First-principles data

Within PET-MAD-S 1.6 (machine-learned potential), In<sub>4</sub>BPAs<sub>4</sub> (space group Imm2) is found to have a formation enthalpy of -0.1 eV/atom. Within GGA-PBEsol, Mn<sub>5</sub>Ga<sub>2</sub>C<sub>3</sub> (space group R-3m) is found to have a formation enthalpy of -0.2 eV/atom. Fe<sub>6</sub>InSi (space group R-3m) was studied in BEEF-vdW (remark: doubtful: it includes the strain energy of another functional's geometry), where its formation enthalpy equals 0.0 eV/atom. CrPd<sub>6</sub>Au<sub>2</sub> (space group C2/m) was studied in HSE (remark: not the ground state), where its formation enthalpy equals -0.2 eV/atom. KLiTlAs (space group R3m) was studied in HSE (remark: doubtful: it includes the strain energy of another functional's geometry), where its formation enthalpy equals -0.5 eV/atom. Cr5W2 (space group I4/mmm) was studied in r²SCAN (remark: doubtful: the reference from which the result counts may be unsound), where its formation enthalpy equals 0.3 eV/atom. Within GGA-PBEsol, MgP<sub>2</sub> (space group Cmce) is found to have a formation enthalpy of -0.4 eV/atom. Cs2BaSn2Te4 (space group C2/m) was studied in TPSS (remark: doubtful: it includes the strain energy of another functional's geometry), where its formation enthalpy equals -1.0 eV/atom. Within GGA-PBEsol, Hf<sub>4</sub>TiSSe<sub>9</sub> (space group P3m1) (remark: doubtful: it includes the strain energy of another functional's geometry) is found to have a formation enthalpy of -1.3 eV/atom. RaSr<sub>2</sub>Pb<sub>6</sub>As<sub>6</sub> (space group P-31m) was studied in HSE (remark: doubtful: it includes the strain energy of another functional's geometry), where its formation enthalpy equals -0.4 eV/atom. Zr<sub>2</sub>V<sub>2</sub>Ge<sub>3</sub> (space group C2/m) was studied in r²SCAN, where its formation enthalpy equals -0.4 eV/atom. Within RPA@r2SCAN, Zr4GaSiC2 (space group P-6m2) is found to have a formation enthalpy of -0.8 eV/atom.